Calculated properties

Formula & Space group & Case & Method & Remark & Result \\
\hline
reaction NiCp2* + O* → Ni(Cp)* + cyclo[CH(O)CHCHCHCH]* on Ni(111) & - & - & harmonic transition-state theory on rev-vdW-DF2 & this method missed its lab check on barriers; the program warned about an electronic state; the path may rise further; a lower path, on which other bonds change too, may exist; only an estimate, as no saddle converged & log10 k_fwd (s⁻¹ per site, unit coverages) at 200 °C 9.1; log10 k_fwd (s⁻¹ per site, unit coverages) at 300 °C 9.6; log10 k_fwd (s⁻¹ per site, unit coverages) at 400 °C 10.0; log10 kb (s⁻¹ per site, unit coverages) at 300 °C 4.7 \\
zircon-type ZrSiO4 & - & Y substitutional on Zr, charge 0, spin 1/2, about C1 symmetry, nucleus: O with 1 Si at 1.66 Å and 2 Zr at 2.22 to 2.29 Å, 2.32 Å from the atom with the most spin & HSE06 & the defect's images may have set the spin's place & smallest-magnitude principal value of the ¹⁷O hyperfine tensor 5.19 MHz; principal component of A(¹⁷O) with the second-largest magnitude 6.57 MHz; oxygen-17 hyperfine interaction tensor eigenvalue farthest from zero -160 MHz; core-polarisation term of the isotropic ¹⁷O HFCC 46.7 MHz \\
alpha-quartz silica & P3_221, #154 & Al substitutional on Si adjacent to a Sn substitutional on Si, charge +1, spin 1, about C1 symmetry, nucleus: Si with 4 O at 1.59 to 1.68 Å, 4.39 Å from the atom with the most spin & DD-PBE0 on HSE06 geometries & HSE06, which gave the structure, may spread the hole too far; the isotropic part lacks core polarization & ²⁹Si isotropic hyperfine coupling constant 15.1 MHz; silicon-29 dipolar hyperfine coupling constant (A∥ − A_iso)/2 -0.43 MHz \\
the reaction Ru(Me-amd)2(CO)2* → Ru(CH3NC(CH3)NCH2)(Me-amd)(CO)2* + H* on Al-terminated RuAl(100) precovered with 1.9 CH3CH(CH2)CH3 per nm² & - & 1.61 nm² cell, Me-amd: N,N'-dimethylacetamidinate & rev-vdW-DF2 & - & C-H bond length in the transition state (breaking bond) 1.49 Å; magnitude of the imaginary vibrational wavenumber at the saddle point, slab kept rigid 1363 cm⁻¹; transition-state net Bader charge of the adsorbate -2.61 e; change in forward activation energy on including zero-point energy -0.17 eV \\
reaction Rh(Me-amd)(CO)2* → Rh(Me-amd)(CO)* + CO* on Rh(111) precovered with 7.6 CO per nm² & - & 1.57 nm² cell, Me-amd: N,N'-dimethylacetamidinate & harmonic transition-state theory on optB88-vdW//rev-vdW-DF2 & the same calculation in rev-vdW-DF2 missed its lab check on clean surfaces' barriers; any barrier to entering the layer is left out; may be too fast, as any rise to the separated fragments isn't counted & log10 of the reactive sticking probability at 300 °C, assuming no blocking by the layer 0.0 \\
wurtzite-structure ZnO with 12.5% cation-site occupancy by gallium and 6.25% charge-compensating metal-site vacancies & - & stress-free, one quasi-random Zn39Ga6O48 cell, single domain & LDA & not checked against measurements & piezoelectric tensor element e33 1.35 C/m2; piezoelectric tensor element e31 -0.52 C/m2; piezoelectric tensor element e15 -0.46 C/m2; substrate-clamped piezoelectric coefficient (e31,f) -1.21 C/m2 \\
clean InP(001)-(2×4) mixed-dimer reconstruction & - & reaction GeH4(g) → GeH3* + H* (dissociative adsorption; GeH3 goes to the In atom and H to the P atom) at the two atoms of one dimer (bare In and bare P), 2.77 nm² cell & r²SCAN+rVV10 & - & TS bond length of the new Ge-In bond 2.90 Å; TS bond length of the new H-P bond 1.78 Å; TS bond length of the scissile Ge-H bond 1.87 Å; lower bound on the imaginary frequency of the transition state 877 cm⁻¹ \\
bare β-Ga2O3(010) & - & ordered monolayer of the carboxylic acid C13H26O2 (R-COOH → RCOO* + H*, R = dodecyl, H* on a surface anion), 1.46 molecules per nm², 1 per cell & r²SCAN+rVV10 on rev-vdW-DF2 geometries & this kind of calculation missed its lab check; such changes were mostly too negative & coating-induced work function change Δφ from the vacuum level shift under flat-band conditions -1.25 eV \\
the reaction Ti(N(CH3)2)4(g) + 7 AlH3(N(CH3)3)(g) → Al3Ti(s) + 4 AlH2(N(CH3)2)(g) + 7 N(CH3)3(g) + 13/2 H2(g) & - & - & ωB97M-V with measured sublimation enthalpies and rev-vdW-DF2's formation energy of the solid & this method missed its lab check & change in enthalpy on reaction, ΔH, at 298 K 1.96 eV \\
Si vacancy near the interface of HfO2/SiO2 on Si (110) & - & 2.7 Å into the Si from interface 4, the lower (110) face of Si against SiO2, at a site bonded to 4 Si & HSE06 & one site in one model; a nearby site is lower; a lower state of another sort isn't counted; this method missed its lab check & E − Ev of Si for the vertical 0 → -1 transition 0.86 eV; lattice relaxation energy following the vertical 0 → -1 transition 0.19 eV; E − Ev of Si for the vertical -1 → 0 transition 0.50 eV; lattice relaxation energy following the vertical -1 → 0 transition 0.16 eV; configuration-coordinate difference ΔQ between the 0 and -1 charge states 2.4 amu^½ Å \\
germanium (Ge) & Fd-3m, #227 & Pb_Ge at the 30° Shockley partial, Burgers vector 1/6⟨112⟩, line along ⟨110⟩, glide plane (111), core structure: glide set, with its core atoms paired along the line, one defect per 16.1 Å of line & r2SCAN & - & nearest-neighbour distance of Pb in the bulk, charge state 0 2.64 Å; Löwdin charge of Pb in the bulk, charge state 0 0.17 e; defect-induced volume change upon relaxation in the bulk, charge 0 15.2 Å^3 \\
F-covered Si(111) at 1.3 F atoms/nm², starting from the clean (2×2) reconstruction with adatoms and rest atoms & - & reaction F(g) → F(surface), 1.53 nm² cell & HSE06//r²SCAN+rVV10 & r2SCAN+rVV10 missed its lab check on metals & average reaction energy from zero to this coverage -5.54 eV \\
Ir(111) with no preadsorbed species & - & band of the O-H stretch of OH bonded to two Ir (one mode per cell) at the reacting site before the step OH* → O* + H* (earlier: OH is adsorbed alone), 1.0 nm² cell & PBEsol & such values missed their lab check in r2SCAN+rVV10 & ν̃_harm 3488 cm⁻¹ \\
α-Al2O3 & R-3c & vanadium (V, which isn't a vacancy) on Al's site, charge -1, spin 3/2, about C3 symmetry, nucleus: V with 6 O at 2.03 to 2.08 Å, part of the defect and with the most spin & HSE06 & transition-metal guests' couplings missed their lab check; the orbital term is left out, and may be large & ⁵¹V isotropic HFCC -131 MHz; axial anisotropy (A∥ − A_iso)/2 of the ⁵¹V hyperfine tensor 1.05 MHz \\
wurtzite aluminum nitride & P6_3mc, #186 & B substitutional on Al adjacent to interstitial N, charge +1, spin 1, about Cs symmetry, nucleus: N with 1 N at 1.27 Å and 2 Al at 1.89 Å, part of the defect, 1.27 Å from the atom with the most spin & HSE06 & the ground state is unsure & isotropic ¹⁴N hfcc 9.27 MHz; ¹⁴N dipolar HFCC A_dip (A∥ = A_iso + 2A_dip) 11.8 MHz; ¹⁴N nuclear quadrupole coupling constant -1.90 MHz; quadrupole asymmetry parameter 0.44; net unpaired spin inside the atomic Voronoi polyhedron 0.745 electrons; s-orbital spin population in the atom's PAW sphere 0.016 electrons \\
hexagonal 2H-MoS2 (P63/mmc) with S sites 2.08% occupied by O (7.7×10²⁰ dopants/cm³) & - & bulk layered crystal, periodic array of neutral dopants, at the undoped r2SCAN+rVV10 lattice, no spin-orbit coupling & TASK on r²SCAN+rVV10 geometries & not checked against measurements & number of free charge carriers in the host bands per impurity atom 0.00 \\